Simulation summary

Co-Ni-Be compound CoNiBe6 (Fm-3m, No. 225) by DFT-r2SCAN -> magnetic moment 0.10 μB/atom
iridium telluride IrTe2 (P2/m, No. 10), wavelength: 1550, thickness: 10 by r2SCAN, for the best-conducting or the mean polarisation (remark: above a zero of ε1 at 0.30 eV that is too damped to count) -> energy of the lowest plasmon for the best-conducting or the mean polarisation 20.37 eV
calcium magnesium antimonide CaMg2Sb2 (P-3m1, No. 164) by DFT-HSE06 -> calculated least direct gap 2.05 eV, calculated band gap with spin-orbit coupling 1.15 eV, density 3.88 g/cm³, energy above competing phases -95 meV/atom [lab value: density = 3.95 g/cm³ (Al2CaSi2 type, direct density measurement)]
Fe-Ni-Be-Ga compound Fe2NiBe2Ga (P4/mmm, No. 123), (001) face by DFT-r2SCAN -> surface energy 1.82 J/m2